Computed values

Formula	Space group	Theory	Remark	Result
CsCl-type InYb	-	DFT (r2SCAN)	-	reflectance at a wavelength of 450 nm 66 %; reflectance at a wavelength of 550 nm 57 %; reflectance at a wavelength of 633 nm 50 %; reflectance at a wavelength of 650 nm 49 %
Ir<sub>2</sub>Mg<sub>3</sub>RuSn<sub>3</sub>	P-62m	DFT (r2SCAN)	-	Sn 5p PDOS per atom integrated over occupied states 3.0; band center ε_5p − E<sub>F</sub> of occupied Sn states -3.65 eV
Al<sub>5</sub>La<sub>3</sub>Ni	P-62m	DFT (r2SCAN)	-	Al 3p PDOS per atom integrated over occupied states 2.2; band center ε_3p − E<sub>F</sub> of occupied Al states -2.33 eV
CrF<sub>6</sub>Zr	I4/mmm	GW (G0W0@r²SCAN)	-	calculated min. direct gap 5.00 eV; bandgap calculated with spin–orbit coupling (SOC) 4.92 eV; quasiparticle weight at the valence band maximum 0.72; quasiparticle weight at the conduction band minimum 0.79
NbCr2Pt8	Immm	DFT (r2SCAN)	-	average Bader volume per Nb atom 11.2 Å3; average Bader volume per Cr atom 10.2 Å3; average Bader volume per Pt atom 17.8 Å3
Cs2KNbBr6	C2/m	r²SCAN+rVV10	-	net magnetic moment μ 0.20 Bohr magnetons per atom
FeMnRhSi	F-43m	DFT (r2SCAN)	-	CIE L* 76; a* -1; CIELAB b* -1; chroma C* 2
Sc5Cu4In	P4/mmm	DFT (r2SCAN)	-	intraband plasma frequency 4.55 eV; √⟨v_F²⟩ 4.70 ×10⁵ m/s; interconnect figure of merit ρλ 11.5 ×10⁻¹⁶ Ω m²; minimum plasma frequency 3.96 eV; Drude plasma energy (maximum over directions) 4.82 eV; resistivity × MFP along the best axis 10.2 ×10⁻¹⁶ Ω m²
C<sub>12</sub>H<sub>16</sub>AuNS	P-1	r²SCAN+rVV10	-	average QTAIM charge of N -1.50 e; average QTAIM charge of H 0.03 e; average QTAIM charge of Au 0.24 e; average QTAIM charge of C 0.09 e; average QTAIM charge of S -0.24 e
Ba<sub>2</sub>CuIr	Amm2	DFT (r2SCAN)	-	real part of the dielectric constant at a wavelength of 633 nm 5.8; ε″(633 nm) 12
Na3NiPd2O6	C2/m	r²SCAN+U	-	Pd–O nearest-neighbor distance 2.03 angstrom; Ni–O nearest-neighbor distance 2.07 angstrom; Na–O nearest-neighbor distance 2.32 angstrom
Ba<sub>2</sub>Bi<sub>2</sub>Ca	P-3m1	hybrid DFT (HSE06)	-	calculated min. direct gap 0.44 eV; bandgap calculated with spin–orbit coupling (SOC) 0.27 eV; calculated lowest direct bandgap including spin-orbit interaction 0.27 eV
In<sub>2</sub>Rh<sub>5</sub>Zr	I4/mmm	DFT (r2SCAN)	-	reflectance at a wavelength of 450 nm 55 %; reflectance at a wavelength of 550 nm 64 %; reflectance at a wavelength of 633 nm 63 %; reflectance at a wavelength of 650 nm 63 %
H<sub>7</sub>TaYb	P2<sub>1</sub>/m	DFT (r2SCAN)	-	ρλ along the worst axis 377 ×10⁻¹⁶ Ω m²
KCmSiSe4	P21	r²SCAN+rVV10	-	average QTAIM charge of K 0.84 e; Bader partial charge averaged over Cm sites 1.80 e; average QTAIM charge of Si 2.26 e; average QTAIM charge of Se -1.23 e
Ga<sub>3</sub>PdRu<sub>2</sub>	Cmmm	DFT (r2SCAN)	-	ρλ along the worst axis 24.1 ×10⁻¹⁶ Ω m²
CoS<sub>5</sub>Ta<sub>2</sub>	Cmcm	r²SCAN+rVV10	-	net magnetic moment μ 0.00 Bohr magnetons per atom
O<sub>8</sub>P<sub>2</sub>PuRa	C2/c	hybrid DFT (HSE06)	-	calculated min. direct gap 3.29 eV
YbCrO3	Pnma	r²SCAN+U	-	average Bader volume per Yb atom 11.8 Å3; average Bader volume per Cr atom 7.4 Å3; average Bader volume per O atom 11.4 Å3
V2Co3Ru	Cmmm	DFT (r2SCAN)	-	V<sub>zz</sub> at the V nucleus 1.56 ×10²¹ V/m²; asymmetry parameter of the electric field gradient at V 0.39; V quadrupolar coupling magnitude 1.97 MHz; max. NQR freq. (V) 0.415 MHz; V<sub>zz</sub> at the Ru nucleus 0.88 ×10²¹ V/m²; asymmetry parameter of the electric field gradient at Ru 0.57
V4SnC2As	P-6m2	DFT (r2SCAN)	-	imaginary dielectric function ε<sub>2</sub> (interband only) at 3 eV 14; imaginary dielectric function ε<sub>2</sub> (interband only) at 5 eV 16
Mg<sub>2</sub>Rh<sub>2</sub>Y	P4/mbm	DFT (r2SCAN)	-	V<sub>zz</sub> at the Rh nucleus 10.9 ×10²¹ V/m²; asymmetry parameter of the electric field gradient at Rh 0.82
Sc12ZnIn3	P4/mmm	DFT (r2SCAN)	metallic, and in good metals electrons carry most of the heat	B/G ratio 1.57; longitudinal wave speed c<sub>L</sub> 5.22 km s⁻¹; shear wave velocity 3.06 km s⁻¹; average elastic wave velocity v<sub>m</sub> 3.40 km s⁻¹; θ<sub>D</sub> 357 K; lower limit of lattice thermal conductivity 0.79 W/(m·K)
B<sub>4</sub>Ir<sub>2</sub>La<sub>2</sub>Rh<sub>3</sub>	Fmmm	DFT (r2SCAN)	-	ΔH<sub>f</sub> -0.77 eV atom⁻¹
BaCu<sub>2</sub>S<sub>2</sub>	I4<sub>1</sub>/amd	DFT (r2SCAN)	-	in-plane (ab) electron effective mass 0.30 m0; conduction-band effective mass along c 0.77 m0
NaSeO2	P2/c	r²SCAN+rVV10	-	effective hole mass m<sub>h</sub> parallel to [101] 0.76 m0; effective mass of holes in the b direction 9.3 m0; m*<sub>h</sub> (3° off [10−1]) 11 m0
Na<sub>4</sub>O<sub>5</sub>Re	P-1	DFT (r2SCAN)	-	energy above the hull (EAH) 24 meV per atom; atomization energy per atom 4.48 eV atom⁻¹; ρ<sub>calc</sub> 5.04 g/cm3; ΔH<sub>f</sub> (incl. SOC) -1.871 eV atom⁻¹
AlN<sub>3</sub>Sr<sub>3</sub>	P6<sub>3</sub>/m	DFT (r2SCAN)	-	Al 3p PDOS per atom integrated over occupied states 1.2; occupied Al 3p band centre relative to the VBM -1.99 eV; N 2p PDOS per atom integrated over occupied states 4.7; occupied N 2p band centre relative to the VBM -1.08 eV
Br<sub>2</sub>ClMnTl	P4/mmm	hybrid DFT (HSE06)	-	max. abs. magnetic moment per Mn atom (within atomic spheres) 4.40 μB
CoCu<sub>4</sub>Pd<sub>5</sub>	P4/mmm	DFT (r2SCAN)	-	ΔH<sub>f</sub> -0.09 eV atom⁻¹
MnP<sub>3</sub>Pt<sub>7</sub>Y<sub>2</sub>	I-4m2	DFT (r2SCAN)	-	volume per atom 16.8 Å^3/atom
BiCl<sub>6</sub>CsHg	P312	r²SCAN+rVV10	-	volume per atom 35.4 Å^3/atom